DFT results

r²SCAN-L predicts that NiCu12Ga3 (space group No. 194) has a density of 8.85 g/cc and a DOS at the Fermi level of 0.35 per eV per atom.

r²SCAN predicts that thallium tellurite (space group No. 2) has a density of 7.46 g/cc, a decomposition energy (negative if stable) of 26 meV atom⁻¹ and an E_coh of 3.45 eV/atom.

r²SCAN gives Pd5Hg2In4 (space group No. 139) a density of 11.67 g/cc, a decomposition energy (negative if stable) of 37 meV atom⁻¹, an E_coh of 3.26 eV/atom and a DOS at the Fermi level of 0.34 per eV per atom.

r²SCAN predicts that NbBC (space group No. 63) has a density of 6.77 g/cc, a decomposition energy (negative if stable) of 246 meV atom⁻¹, an E_coh of 7.11 eV/atom and a DOS at the Fermi level of 0.22 per eV per atom.

r²SCAN+rVV10 gives KNaBiS2 (space group P-1) a density of 3.84 g/cc, a decomposition energy (negative if stable) of 103 meV atom⁻¹ and an E_coh of 3.08 eV/atom.

r²SCAN gives CaLaTaO4F2 (space group No. 15) a density of 5.89 g/cc and an E_coh of 6.72 eV/atom.

r²SCAN gives Pt4ZnGa4Si3 (space group P-43m) a density of 10.03 g/cc, a decomposition energy (negative if stable) of 26 meV atom⁻¹, an E_coh of 4.66 eV/atom and a DOS at the Fermi level of 0.36 per eV per atom.

HSEsol gives NaMg26Se26I (space group No. 216) a density of 3.31 g/cc and a decomposition energy (negative if stable) of 64 meV atom⁻¹.

r²SCAN gives LiRe2Al5 (space group No. 123) a density of 7.35 g/cc, a decomposition energy (negative if stable) of 149 meV atom⁻¹, an E_coh of 4.51 eV/atom and a DOS at the Fermi level of 0.34 per eV per atom.

r²SCAN gives YIr3Sn2 (space group No. 59) a density of 12.45 g/cc, an E_coh of 5.82 eV/atom and a DOS at the Fermi level of 0.278 per eV per atom.

r²SCAN+rVV10 gives SrGdCuSe3 (space group Pnma) a density of 6.17 g/cc, a decomposition energy (negative if stable) of -43 meV atom⁻¹ and an E_coh of 4.87 eV/atom.

r²SCAN gives AlRhF6 (space group No. 155) a density of 4.56 g/cc, a decomposition energy (negative if stable) of 27 meV atom⁻¹ and an E_coh of 4.60 eV/atom.